Computed values

compound  symmetry  system  functional  result
orthorhombic Ni2Co3IrRu2  Pmmm, orthorhombic  -1.5% equibiaxial strain in (001)  DFT-PBEsol  longest Ni–X distance (X = first-shell neighbor) 2.584 Å; strain perpendicular to the (001) plane 1.523 %
monoclinic Sn4Pd2Ni  Cm, monoclinic  -1.5% equibiaxial strain in (010)  DFT-r2SCAN  longest Ni–X distance (X = first-shell neighbor) 2.803 Å; strain perpendicular to the (010) plane 1.761 %
orthorhombic NiIrFeNb  Pmmm, orthorhombic  -1.5% equibiaxial strain in (001)  DFT-PBEsol  longest Ni–X distance (X = first-shell neighbor) 2.652 Å; strain perpendicular to the (001) plane 1.423 %
orthorhombic Ni4PdCo2Pt  Pmmm, orthorhombic  +1% strain applied along the [100] axis  DFT-PBEsol  longest Ni–X distance (X = first-shell neighbor) 2.551 Å; mean transverse strain ε_trans -0.371 %